First-principles data

- trigonal GaSr2Si3 (space group P3m1): DFT (r2SCAN) density 3.89 g/cm³, energy above competing phases 21 meV/atom, cohesive energy 3.87 eV/atom, states at Fermi level 0.28 per eV per atom
- rhombohedral SnBaTe2 (space group R-3m): r²SCAN+rVV10 density 5.65 g/cm³, energy above competing phases 73 meV/atom, cohesive energy 3.80 eV/atom
- NiAs-type TiSe (space group P63/mmc), no spin: DFT (r2SCAN) density 5.98 g/cm³, cohesive energy 4.61 eV/atom, states at Fermi level 0.487 per eV per atom
- cubic SnTc2W (space group Fm-3m): DFT (r2SCAN) density 13.09 g/cm³, cohesive energy 5.91 eV/atom, states at Fermi level 0.243 per eV per atom
- tetragonal Ni2SrSb2 (space group I4/mmm): r²SCAN+rVV10 density 7.11 g/cm³, energy above competing phases 11 meV/atom, cohesive energy 4.04 eV/atom, states at Fermi level 0.46 per eV per atom
- monoclinic UCsO3Cl (space group P2_1/m): DFT (r2SCAN) density 5.43 g/cm³, energy above competing phases -28 meV/atom, cohesive energy 5.60 eV/atom
- hexagonal GaAuTi (space group P6_3/mmc): r²SCAN+rVV10 density 10.74 g/cm³, energy above competing phases 9 meV/atom, cohesive energy 4.41 eV/atom, states at Fermi level 0.54 per eV per atom
- MoO3 (space group Cc): DFT (r2SCAN) density 4.40 g/cm³, energy above competing phases 15 meV/atom, cohesive energy 5.59 eV/atom [lab value: MoO3 (Pnma): density 4.69 g/cm³ (298 K); MoO3 (rhombic, Pnma): cohesive energy 5.5367 eV per atom (0 K)]
- tetragonal Be3Pd4 (space group P4/mmm): DFT (r2SCAN) density 8.86 g/cm³, energy above competing phases 42 meV/atom, cohesive energy 4.49 eV/atom, states at Fermi level 0.19 per eV per atom
- trigonal TlSbAs2O8 (space group P-3): DFT (r2SCAN) density 5.32 g/cm³, energy above competing phases -1 meV/atom, cohesive energy 4.09 eV/atom
- rhombohedral CsSi4Se10H3 (space group R3): r²SCAN+rVV10 density 3.17 g/cm³, energy above competing phases 17 meV/atom, cohesive energy 3.49 eV/atom
- PdSiSe (space group P213): r²SCAN+rVV10 density 6.70 g/cm³, energy above competing phases 165 meV/atom, cohesive energy 4.42 eV/atom